DFT results

r2SCAN+rVV10 predicts that the etch step (*N)2(*NH)SiH + HCl(g) → (*N)(*NH)SiHCl + *NH (HCl breaking the Si-N back bond (to *N)) on β-Si3N4(0001) with 6.0 NH and 6.0 Si-H per nm² (1.50 nm² surface cell) has a zero-point energy correction to the barrier relative to the adsorbed reactant of 0.08 eV, a change in zero-point energy from the separated reactants to the transition state of 0.14 eV, a zero-point energy term in the adsorption energy of the pre-reaction complex of 0.05 eV and a ZPE correction to the reaction energy (separated reactants → product) of 0.15 eV.
r2SCAN+rVV10 predicts that the reaction GeH3SiH3(g) → GeH2SiH3* + H* (dissociative adsorption) at neighbouring atoms of two dimers in one row (bare Ge and bare Ge) on unpassivated, adsorbate-free Ge(001) surface, 2×1 (2.56 nm² surface cell) has a ZPE correction to the activation barrier, relative to the adsorbed state of -0.07 eV, a ZPE correction to the apparent activation barrier, measured from the separated reactants of -0.06 eV, a ZPE shift of the initial-state adsorption energy (before reaction) of 0.01 eV and a zero-point energy correction to the reaction energy from the separated reactants to the product of 0.01 eV.